First-principles data

monolayer of MoS2, then modified (S replaced by O: 8.6 per nm²), recoil ejection of MoO from the surface, kick along the outward normal to the group MoO as a whole with ligands that it shared with its neighbours, which has 3 Mo-S, 2 Mo-O and 2 O-Mo bonds to the surface and whose Mo lies 1.63 Å below the highest atom, 1.40 nm² cell at 0 K | r2SCAN molecular dynamics (remark: not checked against measurements) | estimated kinetic energy of outward center-of-mass motion of escaped MoO for a recoil of 18.8 eV 1.49 eV | estimated kinetic energy of outward center-of-mass motion of escaped MoO for a recoil of 20.48 eV 3.84 eV